[HSE06 (partly with r2SCAN force constants) + T-matrix and Boltzmann transport] 3C-SiC in F-43m, Ta-for-C substitution, charge state +1, off-center Ta, free-carrier scattering neglected (remark: the same calculation in r2SCAN missed its lab check on dopants that give free carriers; the defect's scattering is probably a little low; may not be converged in the phonon mesh; from a small supercell, whose images affect the defect strongly): defect density threshold for 10% suppression of κph at T = 300 K = 1e+18 per cm³, defect density threshold for 50% suppression of κph at T = 300 K = 2e+19 per cm³